Simulation summary

Q: What does DFT-r2SCAN give for the (010) surface of Ru7IrO16 (space group Immm)?
A: The work function φ is 5.66 eV.

Task: estimate the DFT-r2SCAN result for a (010) slab of TlYSiO4 (space group Pnma).
Answer: ionisation energy 5.61 eV

Q: What does DFT-r2SCAN give for LiLa2Mg16 (space group R3m)?
A: The net magnetization is 0.00 μB per atom.

Task: estimate the r2SCAN+rVV10 with independent particles and HSE06's gap result for γ-GeTe (space group Pnma).
Answer: difference in optical absorption threshold between polarizations 0.09 eV, IPA optical dielectric constant 47.24, theoretical maximum solar cell efficiency for a film 500 nm thick 17.4 % and α(589 nm) 157.00 per μm
Measurements on GeTe (R3m) find an electronic permittivity of 37 (crystalline, degenerate p-type).